We ran r2SCAN+D3(BJ) on Cd2SnZnO4 (Pm, no. 6) (+2.4% equibiaxial strain in (001), other strain components zero) and found that its half-trace of the in-plane stress tensor (compression negative) is 5.193 GPa. When ordered Ge1.5Si1.5N4 (C2, no. 5) (+2.4% equibiaxial strain in (010), other strain components zero) is calculated with DFT-PBE, the half-trace of the in-plane stress tensor (compression negative) is 10.73 GPa. We ran DFT-PBEsol on Cs4RhCuC4 (P-3m1, no. 164) (+4.5% equibiaxial strain in (11-20), other strain components zero) and found that its half-trace of the in-plane stress tensor (compression negative) is 4.904 GPa. We ran DFT-PBEsol on Sr4CuCoN4 (C2/m) (+0.5% biaxial strain in the (001) plane) (remark: doubtful) and found that its half-trace of the in-plane stress tensor (compression negative) is 0.760 GPa. When ordered PbHf0.5Ti0.5O3 (I4/m, no. 87) (+1.6% equibiaxial strain in (001), other strain components zero) is calculated with DFT-PBEsol, the half-trace of the in-plane stress tensor (compression negative) is 5.925 GPa. When Sn5SiGe6 (P3m1) (-2% biaxial strain in the (11-20) plane) is calculated with DFT (LDA), the half-trace of the in-plane stress tensor (compression negative) is -2.717 GPa. When AuIn2Sn2 (Aea2, no. 41) (+1.5% (001) biaxial strain) is calculated with DFT-PBEsol, the half-trace of the in-plane stress tensor (compression negative) is 0.923 GPa. When CoNiO2 (P2/m, no. 10) (-2% (010) biaxial strain) is calculated with DFT-PBE, the half-trace of the in-plane stress tensor (compression negative) is -5.498 GPa. We ran DFT-PBE on ordered W0.5Mo0.5O3 (P4mm, no. 99) (-1.2% (001) biaxial strain) and found that its half-trace of the in-plane stress tensor (compression negative) is -4.291 GPa. We ran DFT-PBE on Ge2N2O (Cmc2_1, no. 36) (+2% (100) biaxial strain) and found that its half-trace of the in-plane stress tensor (compression negative) is 3.951 GPa. We ran DFT-r2SCAN on YLuTa2O8 (P2, no. 3) (+2.4% (010) biaxial strain) and found that its half-trace of the in-plane stress tensor (compression negative) is 7.770 GPa.